DFT results

- clean Cu(111) surface, surface Cu atom (bonded to 9 Cu, and to Br of the adsorbate; level with the adsorbate-free surface's top heavy atom; one of 4 alike) beside intact adsorbed TiBr4, coverage 1.14 per nm²: r2SCAN+rVV10 min. Cu-Cu bond distance 2.50 Å, largest bond length d(Cu–Cu) 2.58 Å, length of the Cu-Br bond to the adsorbed species 2.67 Å